{"formula": "Ta3Nb2Si2B", "sg": "No. 69", "xc": "PBE", "volume [Å^3/atom]": 15.2}